Computed values

Compound	Space group	Functional	Result
Y3Au5	P-62m	r2SCAN meta-GGA	Au–Au nearest-neighbor distance 2.91 Å; nearest-neighbour bond length d(Y–Au) 2.97 Å
orthorhombic Pt4Sc5Si6	Immm	r2SCAN meta-GGA	Si–Si nearest-neighbor distance 2.34 Å; nearest-neighbour bond length d(Pt–Si) 2.40 Å; nearest-neighbour bond length d(Sc–Si) 2.70 Å
Sc4GaC2S	P-6m2	r2SCAN meta-GGA	nearest-neighbour bond length d(Sc–C) 2.30 Å; nearest-neighbour bond length d(Sc–S) 2.64 Å; nearest-neighbour bond length d(Sc–Ga) 3.11 Å
orthorhombic AlZnRh2Ca2	Ibam	r2SCAN meta-GGA	nearest-neighbour bond length d(Rh–Al) 2.47 Å; nearest-neighbour bond length d(Rh–Zn) 2.58 Å; nearest-neighbour bond length d(Ca–Rh) 3.02 Å
LiTlCaO3	P21/m	r2SCAN meta-GGA	nearest-neighbour bond length d(Li–O) 1.86 Å; nearest-neighbour bond length d(Tl–O) 2.20 Å; nearest-neighbour bond length d(Ca–O) 2.36 Å
tetragonal CuAg2GeSe4	I-4	r2SCAN meta-GGA	nearest-neighbour bond length d(Cu–Se) 2.38 Å; nearest-neighbour bond length d(Ge–Se) 2.39 Å; nearest-neighbour bond length d(Ag–Se) 2.61 Å
triclinic CrDy6Si2S14	P1	r2SCAN meta-GGA	nearest-neighbour bond length d(Si–S) 2.10 Å; nearest-neighbour bond length d(Cr–S) 2.46 Å; nearest-neighbour bond length d(Dy–S) 2.70 Å
tetragonal YGdLi2F8	I-4	r2SCAN meta-GGA	nearest-neighbour bond length d(Li–F) 1.89 Å; nearest-neighbour bond length d(Y–F) 2.25 Å; nearest-neighbour bond length d(Gd–F) 2.29 Å
orthorhombic Al3ZnSr	Cmcm	r2SCAN meta-GGA	nearest-neighbour bond length d(Zn–Al) 2.57 Å; nearest-neighbour bond length d(Sr–Al) 3.28 Å
tetragonal Ni4TbP2	P4_2/mnm	r2SCAN meta-GGA	nearest-neighbour bond length d(Ni–P) 2.29 Å; nearest-neighbour bond length d(Tb–P) 2.79 Å
tetragonal Bi2Ba5OSe	P4/mmm	r2SCAN+rVV10	nearest-neighbour bond length d(Ba–O) 2.59 Å; nearest-neighbour bond length d(Ba–Se) 3.14 Å; nearest-neighbour bond length d(Ba–Bi) 3.65 Å
orthorhombic NbSi	P2_12_12_1	r2SCAN meta-GGA	Si–Si nearest-neighbor distance 2.45 Å; nearest-neighbour bond length d(Nb–Si) 2.55 Å
tetragonal Pa2BaLi2O7	I4/mmm	r2SCAN meta-GGA	nearest-neighbour bond length d(Pa–O) 2.06 Å; nearest-neighbour bond length d(Li–O) 2.22 Å; nearest-neighbour bond length d(Ba–O) 2.94 Å
rhombohedral In12Ag6Ba	R-3m	r2SCAN meta-GGA	nearest-neighbour bond length d(Ag–In) 2.80 Å; nearest-neighbour bond length d(Ba–In) 3.65 Å
orthorhombic CdCa2Sb2	Pnma	r2SCAN+rVV10	nearest-neighbour bond length d(Cd–Sb) 2.83 Å; nearest-neighbour bond length d(Ca–Sb) 3.13 Å
monoclinic NpCs2O2Br4	C2/m	r2SCAN+U	nearest-neighbour bond length d(Np–O) 1.75 Å; nearest-neighbour bond length d(Np–Br) 2.83 Å; nearest-neighbour bond length d(Cs–O) 3.50 Å
monoclinic Ba6P2NF3	C2/m	r2SCAN+rVV10	nearest-neighbour bond length d(Ba–F) 2.71 Å; nearest-neighbour bond length d(Ba–N) 2.78 Å; nearest-neighbour bond length d(Ba–P) 3.13 Å
orthorhombic RbH4Cl	Pmmn	r2SCAN meta-GGA	H–H nearest-neighbor distance 0.75 Å; nearest-neighbour bond length d(H–Cl) 2.84 Å; nearest-neighbour bond length d(Rb–H) 3.09 Å
monoclinic Au4Ag3Pd2	C2/m	r2SCAN meta-GGA	nearest-neighbour bond length d(Pd–Au) 2.81 Å; nearest-neighbour bond length d(Pd–Ag) 2.83 Å; Ag–Ag nearest-neighbor distance 2.84 Å
tetragonal Pd2MgY2	P4/mbm	r2SCAN meta-GGA	Pd–Pd nearest-neighbor distance 2.85 Å; nearest-neighbour bond length d(Y–Pd) 2.87 Å; nearest-neighbour bond length d(Mg–Pd) 3.00 Å
cubic Ga2Pd6La3	Im-3m	r2SCAN meta-GGA	nearest-neighbour bond length d(Pd–Ga) 2.66 Å; nearest-neighbour bond length d(La–Pd) 3.04 Å
ThRh2Ga	P63/mmc	r2SCAN meta-GGA	nearest-neighbour bond length d(Rh–Ga) 2.61 Å; nearest-neighbour bond length d(Th–Rh) 2.96 Å
monoclinic CuLuCsSe3	P2_1/m	r2SCAN+rVV10	nearest-neighbour bond length d(Cu–Se) 2.41 Å; nearest-neighbour bond length d(Lu–Se) 2.76 Å; nearest-neighbour bond length d(Cs–Se) 3.57 Å
rhombohedral Sn3Li4Se8	R-3m	r2SCAN meta-GGA	nearest-neighbour bond length d(Li–Se) 2.54 Å; Li–Li nearest-neighbor distance 2.67 Å; nearest-neighbour bond length d(Sn–Se) 2.70 Å